Computed values

At the PBEsol ΔSCF on r²SCAN geometries level, a complex of an indium substitutional on gallium and a boron substitutional on gallium in hexagonal GaN (charge 0, atom: In with 4 N at 2.10 to 2.14 Å, part of the defect) (remark: such values missed their lab check, which had only other elements) shows an In 3d core-level shift with respect to In_Ga in the 0 charge state of 0.05 eV. According to r²SCAN ΔSCF, an In atom (neighbours O at 2.13, 2.16, 2.19, 2.25 and 2.27 Å; H at 1.92 Å; nearest metal Zn at 3.20 Å; 1.92 Å from the defect) at an O vacancy holding two H (charge +2; as one H on metal and a hydroxyl; the missing O was bonded to 3 In and 1 Zn; nearest metals In at 2.1 Å, In at 2.1 Å, Zn at 2.5 Å, In at 2.6 Å and Zn at 3.2 Å) in amorphous oxide with a metal composition of In:Ga:Zn = 2:1:3 (remark: not checked against measurements; a learned potential made the glass; without the cell's charged background, about 0.2 eV higher per unit of positive charge) has a ΔEB(In 3d) with respect to the pristine-film In average of 0.33 eV. According to r²SCAN ΔSCF, an In atom (neighbours O at 2.11, 2.15, 2.18, 2.21 and 2.36 Å; H at 1.84 Å; nearest metal Ga at 3.14 Å; 1.84 Å from the defect) at an O vacancy with one H 3.6 Å away (charge -1; as H on metal; the missing O was bonded to 3 In; the metals nearest to the vacant site are Ga at 1.7 Å, In at 1.7 Å, In at 2.3 Å, In at 3.1 Å and In at 3.1 Å) in amorphous oxide with a metal composition of In:Ga:Zn = 3:1:1 (remark: not checked against measurements; a learned potential made the glass; it may ionize in a larger cell; metals trap two of the electrons, and in HSE06 such forms are almost never as stable as charge +1; without the cell's charged background, about 0.2 eV higher per unit of positive charge) has a ΔEB(In 3d) with respect to the pristine-film In average of -0.07 eV. At the HSE06 ΔSCF on r²SCAN geometries level, an In atom (neighbours O at 2.10, 2.19, 2.20, 2.26 and 2.30 Å; H at 1.80 Å; nearest metal Ga at 3.03 Å; 1.8 Å from the defect) at an O vacancy with one H 2.3 Å away (charge -1; as H on metal; the missing O was bonded to 1 In and 3 Ga; the metals nearest to the vacant site are Ga at 1.6 Å, Ga at 1.7 Å, Ga at 2.3 Å, In at 2.7 Å and Ga at 3.3 Å) in amorphous In-Ga-O with In:Ga = 1:2 (remark: not checked against measurements; a learned potential made the glass; metals trap two of the electrons, and in HSE06 such forms are almost never as stable as charge +1; without the cell's charged background, about 0.2 eV higher per unit of positive charge) shows a ΔEB(In 3d) with respect to the pristine-film In average of -0.47 eV. According to r²SCAN ΔSCF, an In atom (with a share of the trapped electrons; neighbours O at 2.05, 2.16, 2.27 and 2.29 Å; nearest metal Ga at 2.57 Å; 3.15 Å from the defect) at interstitial H (charge -1; as a hydroxyl; nearest metals Ga at 2.3 Å, Zn at 2.5 Å, Zn at 2.8 Å, Ga at 2.9 Å and In at 2.9 Å) in amorphous oxide with a metal composition of In:Ga:Zn = 2:3:1 (remark: not checked against measurements; a learned potential made the glass; it may ionize in a larger cell; metals trap two of the electrons, and in HSE06 such forms are almost never as stable as charge +1; without the cell's charged background, about 0.2 eV higher per unit of positive charge) has a ΔEB(In 3d) with respect to the pristine-film In average of -0.91 eV. According to r²SCAN ΔSCF, an In atom (with a share of the trapped electrons; neighbours O at 2.12 and 2.16 Å; H at 1.82 Å; nearest metal In at 2.86 Å; 1.44 Å from the defect) at an O vacancy holding one H (charge -1; as H on metal; the missing O was bonded to 3 In; nearest metals In at 1.4 Å, In at 2.2 Å, In at 2.6 Å, In at 3.6 Å and Ga at 3.8 Å) in amorphous oxide with a metal composition of In:Ga:Zn = 4:1:1 (remark: not checked against measurements; a learned potential made the glass; metals trap two of the electrons, and in HSE06 such forms are almost never as stable as charge +1; includes a lasting rearrangement of the glass; without the cell's charged background, about 0.2 eV higher per unit of positive charge) has a ΔEB(In 3d) with respect to the pristine-film In average of 0.13 eV. At the LAK ΔSCF on r²SCAN geometries level, an In atom (with a share of the trapped electrons; neighbours O at 2.09, 2.17, 2.28 and 2.35 Å; nearest metal In at 2.76 Å; 1.84 Å from the defect) at an O vacancy with one H 2.4 Å away (charge -1; as H on metal; the missing O was bonded to 2 In, 1 Ga and 1 Zn; the metals nearest to the vacant site are In at 1.5 Å, In at 1.8 Å, Zn at 2.6 Å, Ga at 2.9 Å and Zn at 3.7 Å) in amorphous In-Ga-Zn oxide (In:Ga:Zn = 5:1:3) (remark: not checked against measurements; a learned potential made the glass; it may ionize in a larger cell; metals trap two of the electrons, and in HSE06 such forms are almost never as stable as charge +1; without the cell's charged background, about 0.2 eV higher per unit of positive charge) shows a ΔEB(In 3d) with respect to the pristine-film In average of -0.51 eV. At the r²SCAN ΔSCF level, an In atom (neighbours O at 2.06, 2.09, 2.20 and 2.28 Å; H at 1.78 Å; nearest metal Ga at 3.04 Å; 1.78 Å from the defect) at an O vacancy with one H 3.9 Å away (charge -1; as H on metal; the missing O was bonded to 1 In and 2 Ga; the metals nearest to the vacant site are In at 1.4 Å, Ga at 1.7 Å, Zn at 2.2 Å, Ga at 2.8 Å and Zn at 3.6 Å) in amorphous oxide with a metal composition of In:Ga:Zn = 1:2:1 (remark: not checked against measurements; a learned potential made the glass; metals trap two of the electrons, and in HSE06 such forms are almost never as stable as charge +1; without the cell's charged background, about 0.2 eV higher per unit of positive charge) shows a ΔEB(In 3d) with respect to the pristine-film In average of 0.02 eV. At the LAK ΔSCF on r²SCAN geometries level, an In atom (neighbours O at 2.16, 2.18, 2.19, 2.25, 2.29 and 2.46 Å; H at 2.11 Å; nearest metal In at 3.15 Å; 2.11 Å from the defect) at interstitial H (charge -1; as H on metal; nearest metals In at 2.1 Å, In at 2.2 Å, In at 2.4 Å, In at 2.5 Å and In at 3.2 Å) in In₂O₃ in the amorphous phase (remark: not checked against measurements; a learned potential made the glass; usually not the lowest form at this charge; includes a lasting rearrangement of the glass; without the cell's charged background, about 0.2 eV higher per unit of positive charge) shows a ΔEB(In 3d) with respect to the pristine-film In average of 0.19 eV. At the LAK ΔSCF on r²SCAN geometries level, the metal atom (of those within 4 Å) whose 1s level changes most at an O vacancy (charge +2) in amorphous oxide with a metal composition of In:Ga:Zn = 2:1:2 (remark: not checked against measurements; a learned potential made the glass; without the cell's charged background, about 0.2 eV higher per unit of positive charge; some sites include a lasting rearrangement of the glass) shows a ΔEB(In 3d) relative to the In average in the defect-free film (mean of the 6 sites coordinated to 4 O) of 0.68 eV, a ΔEB(In 3d) relative to the In average in the defect-free film (mean of the 6 sites coordinated to 5 O) of 0.44 eV, a ΔEB(In 3d) relative to the In average in the defect-free film (mean of the 3 sites coordinated to 6 O) of 0.54 eV, an average Zn 2p binding energy shift for 12 sites occupied by Zn, with respect to the Zn average in the defect-free film of 0.29 eV, a lower end of the range of Zn 2p binding-energy shifts ΔEb at 12 Zn sites (zero at the Zn mean of the film without defects) of -1.02 eV and a XPS binding-energy shift of Zn 2p from the zinc average in the defect-free film (highest value among 12 sites where the probed atom is Zn) of 1.19 eV. According to PBEsol ΔSCF on HSE06 geometries, an In atom (bonded to 4 O at 1.99 to 2.23 Å; 2.6 Å from the defect's centre; 7.2 Å into the amorphous In3GaZn2O8 from the other interface) at an O vacancy (charge +2; 5.2 Å into the amorphous In3GaZn2O8 from the interface) in a stack of all-amorphous Al₂O₃-on-In₃GaZn₂O₈ stack (remark: atoms' shifts narrowly missed their lab check; one small model of the interface; includes a wider rearrangement of the stack) has an In 3d BE shift vs. the same atom without the defect of 0.68 eV, an initial-state In 3d binding energy shift relative to the same atom in the defect-free structure of 0.75 eV and a contribution of final-state screening to the indium 3d XPS shift compared with the same atom without the defect of -0.07 eV. According to PBEsol ΔSCF on HSE06 geometries, an In atom (bonded to 5 O at 2.11 to 2.38 Å; 4.4 Å from the defect's centre; 0.7 Å into the amorphous Al2O3 from the interface) at an O vacancy with added H (charge +3; 3.4 Å into the amorphous Al2O3 from the interface) in a stack of all-amorphous Al₂O₃-on-InGaZnO₄ stack (remark: atoms' shifts narrowly missed their lab check; one small model of the interface; includes a wider rearrangement of the stack; atoms move off their sites; the passivant doesn't stay bonded at the defect; the band offset between the layers probably has the wrong sign) has a ΔBE(In 3d) vs. the interior mean of defect-free amorphous InGaZnO₄ of 0.82 eV, an initial-state part of ΔEB(In 3d) w.r.t. the mean EB of interior sites in amorphous InGaZnO₄ with the defect absent of 0.65 eV and a final-state term in ΔEB(In 3d), taking the interior mean of the defect-free amorphous InGaZnO₄ as zero of 0.17 eV. At the HSE06 ΔSCF on r²SCAN geometries level, an In atom (neighbours O at 2.06, 2.17, 2.17, 2.22 and 2.23 Å; H at 1.92 Å; nearest metal In at 2.97 Å; 1.92 Å from the defect) at interstitial H (charge -1; as H on metal; nearest metals In at 1.9 Å, In at 2.0 Å, In at 2.2 Å, In at 3.0 Å and Zn at 3.3 Å) in amorphous In-Zn oxide (In:Zn = 2:1) (remark: not checked against measurements; a learned potential made the glass; usually not the lowest form at this charge; includes a lasting rearrangement of the glass; without the cell's charged background, about 0.2 eV higher per unit of positive charge) shows a ΔEB(In 3d) with respect to the pristine-film In average of -0.09 eV. At the HSE06 ΔSCF on r²SCAN geometries level, an In atom (with a share of the trapped electrons; neighbours O at 2.18, 2.20, 2.29, 2.33 and 2.41 Å; nearest metal In at 3.11 Å; 1.89 Å from the defect) at an O vacancy with one H 2.6 Å away (charge -1; as H on metal; the missing O was bonded to 2 In and 1 Zn; the metals nearest to the vacant site are In at 1.5 Å, In at 1.9 Å, Zn at 3.3 Å, Zn at 3.4 Å and Zn at 3.5 Å) in InGaZnO₄ (amorphous, low density, 5.53 g/cm³) (remark: not checked against measurements; a learned potential made the glass; the structure isn't a minimum in HSE06; metals trap two of the electrons, and in HSE06 such forms are almost never as stable as charge +1; without the cell's charged background, about 0.2 eV higher per unit of positive charge) shows a ΔEB(In 3d) with respect to the pristine-film In average of 0.03 eV. According to HSE06 ΔSCF, an In atom (bonded to 4 O at 2.04 to 2.20 Å and 2 F at 2.30 to 2.37 Å; bonded to the added F; 4.4 Å into the amorphous In2O3 from the interface) at an O vacancy with added 2 F (charge 0; 5.5 Å into the amorphous In2O3 from the interface) in a stack of all-amorphous HfO₂-on-In₂O₃ stack (remark: atoms' shifts narrowly missed their lab check; one small model of the interface; includes a wider rearrangement of the stack) has an In 3d BE shift vs. the same atom without the defect of 0.29 eV. According to HSE06 ΔSCF on r²SCAN geometries, an In atom (neighbours O at 2.08, 2.10, 2.26, 2.30 and 2.61 Å; H at 1.83 Å; nearest metal In at 3.44 Å; 1.83 Å from the defect) at interstitial H (charge -1; as H on metal; nearest metals In at 1.8 Å, In at 1.9 Å, Zn at 3.0 Å, In at 3.2 Å and Ga at 3.2 Å) in amorphous In-Ga-Zn oxide (In:Ga:Zn = 3:2:1) (remark: not checked against measurements; a learned potential made the glass; usually not the lowest form at this charge; includes a lasting rearrangement of the glass; without the cell's charged background, about 0.2 eV higher per unit of positive charge) has a ΔEB(In 3d) with respect to the pristine-film In average of 0.14 eV. According to r²SCAN ΔSCF, the nearest metal to an H on metal at interstitial H (charge -1) in amorphous In-Ga-Zn oxide (In:Ga:Zn = 1:4:1) (remark: not checked against measurements; a learned potential made the glass; without the cell's charged background, about 0.2 eV higher per unit of positive charge; some sites include a lasting rearrangement of the glass; most sites probably have a lower form) has an average In 3d binding energy shift for 6 sites occupied by In, with respect to the In average in the defect-free film of -0.17 eV, a lower end of the range of In 3d binding-energy shifts ΔEb at 6 In sites (zero at the In mean of the film without defects) of -0.51 eV, a XPS binding-energy shift of In 3d from the indium average in the defect-free film (highest value among 6 sites where the probed atom is In) of 0.16 eV, a mean In 3d binding-energy shift of the 3 sites coordinated by 4 O and 1 H, referenced to the mean for In in the defect-free film of -0.21 eV, a mean In 3d binding-energy shift of the 3 sites coordinated by 5 O and 1 H, referenced to the mean for In in the defect-free film of -0.13 eV and an average Zn 2p binding energy shift for 5 sites occupied by Zn, with respect to the Zn average in the defect-free film of 0.03 eV. According to r²SCAN ΔSCF, an In atom (with a share of the trapped electrons; neighbours O at 2.09, 2.14, 2.16 and 2.33 Å; nearest metal In at 2.95 Å; 2.38 Å from the defect) at an O vacancy holding one H (charge -1; as H on metal; the missing O was bonded to 3 In; nearest metals In at 1.8 Å, In at 2.1 Å, In at 2.4 Å, In at 3.4 Å and In at 3.6 Å) in amorphous In-Zn-O with In:Zn = 5:1 (remark: not checked against measurements; a learned potential made the glass; it may ionize in a larger cell; metals trap two of the electrons, and in HSE06 such forms are almost never as stable as charge +1; without the cell's charged background, about 0.2 eV higher per unit of positive charge) has a ΔEB(In 3d) with respect to the pristine-film In average of -0.03 eV. According to LAK ΔSCF on r²SCAN geometries, an In atom (with a share of the trapped electrons; neighbours O at 2.03, 2.11 and 2.27 Å; nearest metal In at 2.73 Å; 4.74 Å from the defect) at interstitial H (charge -1; as a hydroxyl; nearest metals Ga at 2.4 Å, Ga at 2.6 Å, Ga at 2.6 Å, In at 2.7 Å and In at 3.4 Å) in amorphous In-Ga-O with In:Ga = 1:1 (remark: not checked against measurements; a learned potential made the glass; metals trap two of the electrons, and in HSE06 such forms are almost never as stable as charge +1; without the cell's charged background, about 0.2 eV higher per unit of positive charge) has a ΔEB(In 3d) with respect to the pristine-film In average of -0.53 eV. According to r²SCAN ΔSCF, an In atom (with a share of the trapped electrons; neighbours O at 2.11, 2.19, 2.24 and 2.30 Å; nearest metal Ga at 2.62 Å; 3.51 Å from the defect) at an O vacancy holding one H (charge -1; as H on metal; the missing O was bonded to 3 Ga; nearest metals Ga at 1.9 Å, Ga at 2.1 Å, Ga at 2.2 Å, Ga at 3.2 Å and Ga at 3.3 Å) in amorphous In-Ga-O with In:Ga = 1:5 (remark: not checked against measurements; a learned potential made the glass; metals trap two of the electrons, and in HSE06 such forms are almost never as stable as charge +1; without the cell's charged background, about 0.2 eV higher per unit of positive charge) has a ΔEB(In 3d) with respect to the pristine-film In average of -0.79 eV. According to LAK ΔSCF on r²SCAN geometries, an In atom (with a share of the trapped electrons; neighbours O at 2.16, 2.26, 2.27, 2.29 and 2.29 Å; nearest metal Zn at 3.13 Å; 1.96 Å from the defect) at an O vacancy (charge 0; the missing O was bonded to 3 In; nearest metals In at 2.0 Å, In at 2.3 Å, In at 2.6 Å, Zn at 3.2 Å and Zn at 3.3 Å) in amorphous In-Zn oxide (In:Zn = 1:1) (remark: not checked against measurements; a learned potential made the glass; it may ionize in a larger cell) has a ΔEB(In 3d) with respect to the pristine-film In average of -0.60 eV. At the LAK ΔSCF on r²SCAN geometries level, an In atom (with a share of the trapped electrons; neighbours O at 2.04, 2.10, 2.12, 2.24 and 2.37 Å; nearest metal Ga at 3.12 Å; 2.25 Å from the defect) at an O vacancy (charge 0; the missing O was bonded to 2 In and 2 Ga; nearest metals Ga at 1.7 Å, In at 2.3 Å, Ga at 2.4 Å, In at 2.5 Å and Ga at 3.5 Å) in amorphous In-Ga-O with In:Ga = 3:1 (remark: not checked against measurements; a learned potential made the glass; the structure isn't a minimum in HSE06; it may ionize in a larger cell) shows a ΔEB(In 3d) with respect to the pristine-film In average of -0.21 eV. At the HSE06 ΔSCF on r²SCAN geometries level, a metal with a share of the trapped electrons at an O vacancy (charge 0) in amorphous In-Zn oxide (In:Zn = 1:2) (remark: not checked against measurements; a learned potential made the glass; some sites may ionize in a larger cell; some sites aren't minima in HSE06; some sites include a lasting rearrangement of the glass) shows a ΔEB(In 3d) relative to the In average in the defect-free film (mean of the 5 sites coordinated to 5 O) of -0.49 eV, an average Zn 2p binding energy shift for 23 sites occupied by Zn, with respect to the Zn average in the defect-free film of 0.04 eV, a lower end of the range of Zn 2p binding-energy shifts ΔEb at 23 Zn sites (zero at the Zn mean of the film without defects) of -0.28 eV, a XPS binding-energy shift of Zn 2p from the zinc average in the defect-free film (highest value among 23 sites where the probed atom is Zn) of 0.62 eV, a site-to-site variation (1σ) in the Zn 2p core-level shift across the 23 sites where the atom in question is Zn of 0.24 eV and a ΔEB(Zn 2p) relative to the Zn average in the defect-free film (mean of the 3 sites coordinated to 2 O) of 0.19 eV. According to HSE06 ΔSCF on r²SCAN geometries, an In atom (with a share of the trapped electrons; neighbours O at 2.09, 2.10 and 2.17 Å; nearest metal Zn at 2.82 Å; 4.02 Å from the defect) at interstitial H (charge -1; as a hydroxyl; nearest metals Zn at 2.2 Å, Zn at 2.4 Å, In at 2.5 Å, Zn at 2.7 Å and In at 2.7 Å) in amorphous In-Ga-Zn oxide (In:Ga:Zn = 5:1:6) (remark: not checked against measurements; a learned potential made the glass; it may ionize in a larger cell; metals trap two of the electrons, and in HSE06 such forms are almost never as stable as charge +1; without the cell's charged background, about 0.2 eV higher per unit of positive charge) has a ΔEB(In 3d) with respect to the pristine-film In average of -0.66 eV. According to HSE06 ΔSCF, an In atom (bonded to 5 O at 2.06 to 2.25 Å; 2.8 Å from the defect's centre; 0.3 Å into the amorphous SiO2 from the interface) at a Ga vacancy with added H (charge +2; spin moment 2 μB; 2.2 Å into the amorphous InGaZnO4 from the interface) in a stack of a-SiO₂/a-InGaZnO₄ stack (model 2) (remark: atoms' shifts narrowly missed their lab check; one small model of the interface; the mean of any spin-split line; includes a wider rearrangement of the stack; atoms move off their sites; includes this model's interface dipole) has a ΔBE(In 3d) vs. the interior mean of defect-free amorphous InGaZnO₄ of 2.21 eV. According to HSE06 ΔSCF on r²SCAN geometries, an In atom (neighbours O at 2.24, 2.24, 2.26, 2.28, 2.31 and 2.36 Å; H at 1.91 Å; nearest metal Ga at 3.33 Å; 1.91 Å from the defect) at an O vacancy holding one H (charge +1; as H on metal; the missing O was bonded to 4 In; nearest metals In at 2.0 Å, In at 2.3 Å, In at 2.4 Å, In at 2.5 Å and In at 3.3 Å) in amorphous In-Ga-O with In:Ga = 2:1 (remark: not checked against measurements; a learned potential made the glass; includes a lasting rearrangement of the glass; without the cell's charged background, about 0.2 eV higher per unit of positive charge) has a ΔEB(In 3d) with respect to the pristine-film In average of 0.27 eV. At the PBEsol ΔSCF on HSE06 geometries level, an In atom (bonded to 5 O at 2.05 to 2.26 Å; 2.3 Å from the defect's centre; 1.3 Å into the amorphous InGa3Zn2O8 from the interface) at an O vacancy with added 2 F (charge 0; 0.3 Å into the amorphous HfO2 from the interface) in a stack of all-amorphous HfO₂-on-InGa₃Zn₂O₈ stack (remark: atoms' shifts narrowly missed their lab check; one small model of the interface) shows an In 3d BE shift vs. the same atom without the defect of 0.17 eV, an initial-state In 3d binding energy shift relative to the same atom in the defect-free structure of 0.13 eV and a contribution of final-state screening to the indium 3d XPS shift compared with the same atom without the defect of 0.04 eV. According to HSE06 ΔSCF on r²SCAN geometries, a complex of an indium substitutional on zinc and a silver substitutional on zinc in wurtzite ZnO (charge 0, atom: In with 4 O at 2.03 to 2.07 Å, part of the defect) (remark: such values missed their lab check, which had only other elements) has an In 3d core-level shift with respect to In_Zn in the +1 charge state of -0.53 eV. At the HSE06 ΔSCF on r²SCAN geometries level, a complex of a titanium substitutional on hafnium and an indium substitutional on hafnium in m-HfO₂ (charge -1, atom: In with 7 O at 2.11 to 2.40 Å, part of the defect) (remark: such values missed their lab check, which had only other elements) shows an In 3d core-level shift with respect to In_Hf in the -1 charge state of 0.14 eV. According to LAK ΔSCF on r²SCAN geometries, an In atom (with a share of the trapped electrons; neighbours O at 2.14, 2.15 and 2.24 Å; nearest metal Zn at 2.52 Å; 1.83 Å from the defect) at an O vacancy with one H 2.7 Å away (charge -1; as H on metal; the missing O was bonded to 1 In, 1 Ga and 1 Zn; the metals nearest to the vacant site are Zn at 1.8 Å, In at 1.8 Å, In at 2.8 Å, In at 2.9 Å and Ga at 3.1 Å) in amorphous oxide with a metal composition of In:Ga:Zn = 4:2:3 (remark: not checked against measurements; a learned potential made the glass; metals trap two of the electrons, and in HSE06 such forms are almost never as stable as charge +1; without the cell's charged background, about 0.2 eV higher per unit of positive charge) has a ΔEB(In 3d) with respect to the pristine-film In average of -0.54 eV. According to r²SCAN ΔSCF, an In atom (with a share of the trapped electrons; neighbours O at 2.07, 2.19 and 2.20 Å; nearest metal Ga at 2.54 Å; 2.72 Å from the defect) at interstitial H (charge -1; as a hydroxyl; nearest metals Ga at 2.4 Å, Ga at 2.7 Å, Ga at 2.7 Å, In at 2.7 Å and In at 2.8 Å) in amorphous In-Ga-Zn oxide (In:Ga:Zn = 1:3:2) (remark: not checked against measurements; a learned potential made the glass; metals trap two of the electrons, and in HSE06 such forms are almost never as stable as charge +1; without the cell's charged background, about 0.2 eV higher per unit of positive charge) has a ΔEB(In 3d) with respect to the pristine-film In average of -0.13 eV. At the HSE06 ΔSCF on r²SCAN geometries level, an In atom (with a share of the trapped electrons; neighbours O at 2.17, 2.17, 2.22 and 2.32 Å; nearest metal Zn at 2.74 Å; 2.77 Å from the defect) at interstitial H (charge -1; as a hydroxyl; nearest metals Zn at 2.4 Å, Zn at 2.5 Å, Zn at 2.7 Å, Zn at 2.8 Å and In at 2.8 Å) in amorphous In-Zn-O with In:Zn = 1:5 (remark: not checked against measurements; a learned potential made the glass; it may ionize in a larger cell; metals trap two of the electrons, and in HSE06 such forms are almost never as stable as charge +1; includes a lasting rearrangement of the glass; without the cell's charged background, about 0.2 eV higher per unit of positive charge) shows a ΔEB(In 3d) with respect to the pristine-film In average of -0.73 eV.